zinc-blende scandium(III) nitride by DFT (LDA) -> G_Hill 45.82 GPa, VRH-averaged elastic modulus E 125.4 GPa, elastic constant C11 189.8 GPa, elastic constant C12 143.7 GPa, elastic constant C44 72.32 GPa, Poisson's ratio νH in the Hill approximation 0.369